Calculated properties

MnInGaTe4 in I-4, on the lattice of MgInGaTe4 | DFT (PBEsol) (remark: without LO-TO splitting) | highest zone-center phonon frequency 197 cm-1
Al2InGaAsSb3 in Amm2 | PET-MAD-S 1.6 (machine-learned potential) (remark: without LO-TO splitting) | highest zone-center phonon frequency 324 cm-1
TaNi5 in F-43m | EAM (force field) (remark: without LO-TO splitting) | highest zone-center phonon frequency 463 cm-1
CrFe4Pt in F-43m | PET-OMat-S (machine-learned potential) (remark: without LO-TO splitting) | highest zone-center phonon frequency 378 cm-1
BiGaF6 in R-3 | PET-OMAD-S (machine-learned potential) (remark: without LO-TO splitting) | highest zone-center phonon frequency 575 cm-1
Ba2IrCu in Amm2 | MACE-MPA-0 (machine-learned potential) (remark: without LO-TO splitting) | highest zone-center phonon frequency 202 cm-1
MgScTiCSn in Pmmm | DFT (PBEsol) (remark: without LO-TO splitting) | highest zone-center phonon frequency 613 cm-1
PdAg5 in Cmmm, +0.8% biaxial strain in the (100) plane | EAM (force field) (remark: without LO-TO splitting) | highest zone-center phonon frequency 179 cm-1